At the ωB97X-D3(BJ) level, the exchange reaction SiH2I2(g) + Al(CH3)3(g) → SiH2ICH3(g) + Al(CH3)2I(g) shows a Si-I distance (reacting bond in the first reactant) of 2.41 Å, a Si-I Mayer bond order (reacting bond in the first reactant) of 1.18, a Hirshfeld charge on the Si in the first reactant of 0.24 e, a Al-C distance (reacting bond in the second reactant) of 1.96 Å, a Al-C Mayer bond order (reacting bond in the second reactant) of 1.05 and a Hirshfeld charge on the Al in the second reactant of 0.59 e.
At the PBE0-D3(BJ)/SMD//B3LYP-D4 with no outer waters level, the uptake of dissolved NH3 by the aqueous [Au(H2O)2]⁺ cation to form [Au(NH3)(H2O)]⁺ with loss of one H2O (remark: the same calculation in ωB97M-V/SMD missed its lab check; the method's mean absolute error on like measurements is 8.8 log units) shows a log10 of the binding constant at 25 °C of 16.7.